[transition-state theory on rev-vdW-DF2//r²SCAN+rVV10] clean (110) surface of molybdenum, Mo(C6H6)2 adsorbed on a full inhibitor layer of acetylacetone (enol) (bound by Hacac → C5H7O2* + ½ H2; 3.3 per nm²), less one molecule per cell,, 1.54 nm² cell (remark: not checked against measurements; a structure isn't fully relaxed; with estimated vibrations): activation energy for molecular desorption from the Arrhenius equation at 250 °C = 0.57 eV, decadic logarithm of the molecular desorption rate constant in s⁻¹ at 150 °C = 9.6, decadic logarithm of the molecular desorption rate constant in s⁻¹ at 250 °C = 10.9, decadic logarithm of the molecular desorption rate constant in s⁻¹ at 350 °C = 11.8
[transition-state theory on rev-vdW-DF2//r²SCAN+rVV10] clean (110) surface of tungsten, MoCl5 adsorbed on a full inhibitor layer of 1,3-dimethylimidazol-2-ylidene (bound by IMe → C5H7N2* + ½ H2; 3.4 per nm²), less one molecule per cell,, 1.48 nm² cell (remark: not checked against measurements; with estimated vibrations): activation energy for molecular desorption from the Arrhenius equation at 400 °C = 3.67 eV, decadic logarithm of the molecular desorption rate constant in s⁻¹ at 250 °C = -16.7, decadic logarithm of the molecular desorption rate constant in s⁻¹ at 400 °C = -8.8, decadic logarithm of the molecular desorption rate constant in s⁻¹ at 550 °C = -3.8